Computed values

InGaZnO4:Ta (R3m, 11.1% substitution on the In site, [Ta] = 1.4×10²¹ cm⁻³), crystal with Ga and Zn in separate layers, periodic array of neutral dopants, at the undoped r2SCAN lattice, site symmetry m / DFT (r2SCAN) (remark: not checked against measurements; the cell's shape limits the site symmetry) / average bond length around Ta 2.023 angstrom / distance from Ta to its closest neighboring atom 1.999 angstrom / length of the longest bond between tantalum and its nearest neighbours 2.052 angstrom / deviation of the tantalum position from the ideal site 0.04 angstrom / average nearest-neighbor distance of the replaced atom in the undoped crystal 2.188 angstrom
2H-WS2 (P63/mmc) containing 2.3×10²¹ cm⁻³ substitutional Ta_W defects (12.5% of W sites), bulk layered crystal, periodic array of neutral dopants, at the undoped r2SCAN+rVV10 lattice, site symmetry -6m2 / r2SCAN+rVV10 (remark: not checked against measurements) / average bond length around Ta 2.430 angstrom / deviation of the tantalum position from the ideal site 0.00 angstrom / average nearest-neighbor distance of the replaced atom in the undoped crystal 2.409 angstrom